DFT (LDA) gives a (100)-oriented tetragonal BZrN2Cl surface [#119] (7.8 Å thick layer) an EA of 4.40 eV.
SCAN+rVV10 predicts that an atomically thin sheet of trigonal Mg2Al2S3Te2 [#164] (1L nanosheet) has an EA of 2.71 eV.
DFT-r2SCAN predicts that a (11-20)-oriented surface of rhombohedral magnesium yttrium cobalt oxide (MgY2CoO6) [#148] (10.8 Å thick layer) has an EA of 5.43 eV.
r2SCAN+D3(BJ) gives a (100)-oriented orthorhombic ordered Mg0.4Cd0.2Zn0.4Se surface [#44] (8.2 Å thick layer) an EA of 3.59 eV.
TASK gives a (001)-oriented surface of orthorhombic lithium bismuth antimonide (Li9BiSb2) [#71] (6.9 Å thick layer) an EA of 2.20 eV.
r2SCAN+D4 predicts that the (10-11) surface of RaSb2O6 [P-31m] (11.0 Å film) has an EA of 3.97 eV.
MS2 gives a sheet of Ga2TeSe [P3m1] (1 layer) (remark: doubtful: the run may have ended in a false, metastable or unconverged electronic or spin state) an EA of 3.70 eV.
DFT-r2SCAN gives a (010)-oriented surface of monoclinic scandium bismuth selenide (ScBiSe3) [#11] (7.9 Å thick layer) an EA of 4.15 eV.
HSE12s gives the (11-20) surface of K4MgCdSn2 [P-6m2] (10.4 Å film) an EA of 2.57 eV.
r2SCAN+rVV10 gives a (100)-oriented surface of tetragonal potassium nickel oxide (K3NiO2) [#136] (6.0 Å thick layer) an EA of 1.67 eV.
rev-vdW-DF2 predicts that an atomically thin sheet of monoclinic ordered W0.5Mo0.5S1.5Se0.5 [#6] (thickness of 2 layers) (remark: doubtful) has an EA of 4.62 eV.
EV93 predicts that a (10-10)-oriented surface of trigonal gallium aluminum nitride (GaAl2N3) [#157] (4.7 Å thick layer) has an EA of 3.02 eV.
DFT (LDA) predicts that S substituting for Se (site 2 of 3) in a sheet of Mo2Se3Te (1 in 18) (remark: doubtful) has an EA of 4.20 eV.
r2SCAN+rVV10 gives a sheet of CdAt2 [R-3m] (1 layer) an EA of 3.69 eV.
DFT (LDA) predicts that a (11-20) surface slab of potassium copper telluride (KCuTe) (thickness ≈ 11 Å, indices referred to the ordered cell, Na substituted for the outermost K) has an EA of 3.20 eV.
DFT-PBEsol gives the (10-11) surface of Ac2S2Te [P-3m1] (11.1 Å film) an EA of 1.68 eV.
r2SCAN+SOC predicts that a (001)-oriented surface of orthorhombic rubidium manganese oxide (RbMnO4) [#62] (7.6 Å thick layer) has an EA of 5.19 eV.
DFT-r2SCAN predicts that the (010) surface of ScIn4N5 [Cm] (7.0 Å film) has an EA of 3.94 eV.
DFT-r2SCAN gives a (11-20)-oriented surface of hexagonal zinc telluride (ZnTe) [#181] (11.4 Å thick layer) an EA of 4.28 eV. Experimentally, ZnTe (F-43m) has an electron affinity of 3.5 eV (approximate value).
DFT-PBEsol predicts that a (100)-oriented surface of tetragonal cadmium tin selenide (CdSn4Se5) [#87] (9.3 Å thick layer) has an EA of 3.88 eV.
DFT-PBEsol gives a (11-20)-oriented rhombohedral ordered K0.8Na0.2At surface [#166] (5.0 Å thick layer) an EA of 2.24 eV.
LAK predicts that a (110)-oriented surface of cubic potassium barium antimonide (KBaSb) [#216] (11.5 Å thick layer) has an EA of 2.16 eV.
TASK predicts that a (001)-oriented surface of tolovkite (IrSbS) (15.1 Å thick layer) has an EA of 4.10 eV.
DFT-PBEsol gives a (010)-oriented monoclinic Pb4SnSTe4 surface [#8] (6.9 Å thick layer) an EA of 4.09 eV.
DFT (LDA) gives a (100)-oriented surface of tetragonal cesium thallium chloride (Cs2TlCl5) [#107] (19.3 Å thick layer) an EA of 4.78 eV.
r2SCAN+rVV10 gives an atomically thin sheet of monoclinic hafnium zirconium selenide (Hf2ZrSe6) [#12] (1L nanosheet) an EA of 5.04 eV.
DFT-PBEsol gives a (110)-oriented monoclinic Pb3Sn2Se2Te3 surface [#12] (8.3 Å thick layer) an EA of 3.97 eV.
DFT-r2SCAN gives a (101) surface slab of calcium tungsten nitride (Ca3W2N6) (roughly 8 angstroms thick, using the ordered phase's crystallographic axes) an EA of 3.20 eV.
rVV10 gives an atomically thin sheet of orthorhombic sodium tin bromide (NaSnBr3) [#36] (thickness of 2 layers) an EA of 4.29 eV.
HSE06+D3 gives a sheet of CaMgSbI [R-3m] (2 layers) an EA of 3.50 eV.
DFT (LDA) gives a (100)-oriented surface of tetragonal strontium aluminum telluride (SrAl2Te4) [#97] (16.4 Å thick layer) an EA of 4.08 eV.
DFT-HSE06 gives a (001)-oriented orthorhombic Ba3GeO surface [#62] (11.2 Å thick layer) an EA of 1.49 eV.